{"compound": "gas-phase reaction OCHNCO → NCHO + CO", "method": "a collision-limit estimate on ωB97M-V//PBE0-D3(BJ) with Lindemann falloff", "remark": "not checked against measurements; the products need a change of spin", "log₁₀ kub (s⁻¹), upper bound at T = 300 °C and p(N2) = 100 Pa": -16.0}
{"compound": "the gas-phase reaction AlH2(MeCp) → AlH2 + MeCp", "method": "a collision-limit estimate on CCSD(T)//PBE0-D3(BJ) with Lindemann falloff", "remark": "not checked against measurements", "log₁₀ kub (s⁻¹), upper bound at T = 300 °C and p(N2) = 100 Pa": -11.1}
{"compound": "the gas-phase reaction AlH2(Me-amd) → AlH(Me-amd) + H", "system": "Me-amd: N,N'-dimethylacetamidinate", "method": "a collision-limit estimate on ωB97M(2)//PBE0-D3(BJ) with Lindemann falloff", "remark": "not checked against measurements", "log₁₀ kub (s⁻¹), upper bound at T = 300 °C and p(N2) = 100 Pa": -16.5}
{"compound": "gas-phase reaction CH3CH(CH3)NCH2 → CH3CHCH3 + CH2N", "method": "a collision-limit estimate on CCSD(T)//PBE0-D3(BJ) with Lindemann falloff", "remark": "not checked against measurements", "log₁₀ kub (s⁻¹), upper bound at T = 300 °C and p(N2) = 100 Pa": -8.1}
{"compound": "gas-phase reaction Al(CH3CH(CH3)O)Cl2 → AlCl2 + CH3CH(CH3)O", "method": "a collision-limit estimate on PBE0-D3(BJ) with Lindemann falloff", "remark": "not checked against measurements", "log₁₀ kub (s⁻¹), upper bound at T = 300 °C and p(N2) = 100 Pa": -21.2}
{"compound": "gas-phase reaction MoOCl4 → MoOCl3 + Cl", "method": "a collision-limit estimate on CCSD(T)//PBE0-D3(BJ) with Lindemann falloff", "remark": "not checked against measurements", "log₁₀ kub (s⁻¹), upper bound at T = 300 °C and p(N2) = 100 Pa": -1.6}
{"compound": "gas-phase reaction Al(CH3CH(CH2)CH3)Cl2 → Al(CH3CHCH2)Cl2 + CH3", "method": "a collision-limit estimate on CCSD(T)//PBE0-D3(BJ) with Lindemann falloff", "remark": "not checked against measurements", "log₁₀ kub (s⁻¹), upper bound at T = 300 °C and p(N2) = 100 Pa": -11.2}
{"compound": "the gas-phase reaction Nb(CH3O)5 → NbO(CH3O)4 + CH3", "method": "a collision-limit estimate on ωB97M(2)//PBE0-D3(BJ) with Lindemann falloff", "remark": "not checked against measurements", "log₁₀ kub (s⁻¹), upper bound at T = 300 °C and p(N2) = 100 Pa": -11.6}